Computed values

At the r2SCAN meta-GGA level, Ca<sub>3</sub>Ag<sub>3</sub>SbP<sub>2</sub> (P-6) shows an E<sub>form</sub> of -0.82 eV/atom. According to r2SCAN meta-GGA, Cd<sub>2</sub>Zn<sub>2</sub>TeS<sub>3</sub> (Cm) has an E<sub>form</sub> of -0.77 eV/atom. According to r2SCAN-L, intermetallic Nb<sub>3</sub>Mo<sub>2</sub>Ru (Cmmm) (remark: doubtful: it includes the strain energy of another functional's geometry) has an E<sub>form</sub> of -0.22 eV/atom. At the BEEF-vdW level, the tantalum tungsten arsenide TaWAs<sub>2</sub> (Imm2) shows an E<sub>form</sub> of -0.14 eV/atom.